Simulation summary

monoclinic strontium hydroxide bromide (C2/m) | r2SCAN | bromine electric field gradient (V_zz): 1.90 ×10²¹ V/m² | asymmetry parameter of the electric field gradient at Br: 0.02 | magnitude of C_Q(Br): 14.1 MHz | frequency of the uppermost Br NQR line: 7.07 MHz
RbKZn2Cl6 (C2/c) | r2SCAN+rVV10 | rubidium electric field gradient (V_zz): 4.29 ×10²¹ V/m² | asymmetry parameter of the electric field gradient at Rb: 0.71 | magnitude of C_Q(Rb): 13.8 MHz | frequency of the uppermost Rb NQR line: 7.48 MHz | potassium electric field gradient (V_zz): -0.93 ×10²¹ V/m² | asymmetry parameter of the electric field gradient at K: 0.93
tetragonal GdKTe4 (P4/nbm) | r2SCAN+rVV10 | potassium electric field gradient (V_zz): -0.35 ×10²¹ V/m² | asymmetry parameter of the electric field gradient at K: 0.01 | magnitude of C_Q(K): 0.517 MHz | frequency of the uppermost K NQR line: 0.258 MHz | gadolinium electric field gradient (V_zz): 3.29 ×10²¹ V/m² | asymmetry parameter of the electric field gradient at Gd: 0.00
hexagonal Fe3Sc2W (P63/mmc) | r2SCAN | scandium electric field gradient (V_zz): 0.64 ×10²¹ V/m² | asymmetry parameter of the electric field gradient at Sc: 0.00 | magnitude of C_Q(Sc): 3.38 MHz | frequency of the uppermost Sc NQR line: 0.725 MHz | tungsten electric field gradient (V_zz): -21.3 ×10²¹ V/m² | asymmetry parameter of the electric field gradient at W: 0.00
monoclinic Br8Cd2CsSc (C2/m) | r2SCAN+rVV10 | scandium electric field gradient (V_zz): 0.29 ×10²¹ V/m² | asymmetry parameter of the electric field gradient at Sc: 0.83 | magnitude of C_Q(Sc): 1.56 MHz | frequency of the uppermost Sc NQR line: 0.310 MHz
tetragonal Cu2GaInPd2Ti2 (P-4m2) | r2SCAN | gallium electric field gradient (V_zz): 1.41 ×10²¹ V/m² | asymmetry parameter of the electric field gradient at Ga: 0.00 | magnitude of C_Q(Ga): 5.83 MHz | frequency of the uppermost Ga NQR line: 2.92 MHz
tetragonal Ir2LaTiZn (I-4m2) | r2SCAN | lanthanum electric field gradient (V_zz): 8.35 ×10²¹ V/m² | asymmetry parameter of the electric field gradient at La: 0.00 | magnitude of C_Q(La): 41.6 MHz | frequency of the uppermost La NQR line: 8.92 MHz | titanium electric field gradient (V_zz): 0.75 ×10²¹ V/m² | asymmetry parameter of the electric field gradient at Ti: 0.00
Ag2Zn5Ga4 (C2/m) | r2SCAN | silver electric field gradient (V_zz): -3.00 ×10²¹ V/m² | asymmetry parameter of the electric field gradient at Ag: 0.59